Simulation summary

Task: estimate the rev-vdW-DF2 result for an adlayer of EtCp on Al-terminated RuAl(100) (1.07 nm² cell).
Answer: work function (3.7 per nm²) 3.74 eV and mean Bader charge per adsorbate (3.7 per nm²) -0.78 e

Q: What does r2SCAN+rVV10 give for pseudomorphic Zn on clean TiC(100) (1 monolayer)?
A: The work function is 4.71 eV, the shortest distance from the first layer to substrate C is 2.04 Å, the Bader charge per atom of the first layer is 0.10 e and the magnitude of the top layer's Hirshfeld spin moment per atom is 0.00 μB.